Simulation summary

Ca3Mg7Zn2 (space group R-3m), Au substituting for Zn, 1 in 8; OFR2; density of states within about 0.4 eV of the Fermi level 0.582 states/eV per atom
hexagonal RuMo<sub>3</sub>N<sub>4</sub> (space group P-6m2, no. 187), Nb<sub>Mo</sub> center (site 1 of 4), dopant: Nb, 5.56%; DFT-PBEsol (remark: doubtful: the cells may differ in a second way, such as a distortion that only some of them made, so their differences needn't come from the stated change); density of states within about 0.4 eV of the Fermi level 0.539 states/eV per atom
AlB2SbAs2 (space group Cm); DFT (LDA); density of states within about 0.4 eV of the Fermi level 0.192 states/eV per atom
Zr3PtNiAuZn3 (space group P3), neutral Au-on-Zn antisite, 27-atom cell; r2SCAN+SOC; density of states within about 0.4 eV of the Fermi level 0.570 states/eV per atom
orthorhombic ordered Sn<sub>0.4</sub>Ge<sub>0.3</sub>Si<sub>0.3</sub> (space group Imm2, no. 44), As<sub>Sn</sub> center (site 2 of 4), dopant: As, 25%; r2SCAN+D3(BJ); density of states within about 0.4 eV of the Fermi level 0.203 states/eV per atom
BaNb4O6 (space group P4/mmm); vdW-DF3-opt1; density of states within about 0.4 eV of the Fermi level 0.270 states/eV per atom
cubic BiInAg (space group F-43m, no. 216); MS-B86bl; density of states within about 0.4 eV of the Fermi level 0.518 states/eV per atom
monoclinic Sc<sub>5</sub>AsTe<sub>5</sub> (space group C2/m, no. 12); TASK; density of states within about 0.4 eV of the Fermi level 0.375 states/eV per atom
monoclinic SnZn<sub>2</sub>Sc<sub>2</sub> (space group C2/m, no. 12); DFT (LDA); density of states within about 0.4 eV of the Fermi level 0.720 states/eV per atom
tetragonal In<sub>2</sub>ZnY (space group P4/mmm, no. 123); DFT-HSE06; density of states within about 0.4 eV of the Fermi level 0.293 states/eV per atom
cubic Co<sub>2</sub>Rh (space group Fd-3m, no. 227); DFT-HSE06; density of states within about 0.4 eV of the Fermi level 0.404 states/eV per atom; spin polarisation near the Fermi level -48.18 %; largest spin moment on one atom 2.217 μB
orthorhombic Nb<sub>3</sub>C (space group Pmmn, no. 59); DFT (LDA); density of states within about 0.4 eV of the Fermi level 0.583 states/eV per atom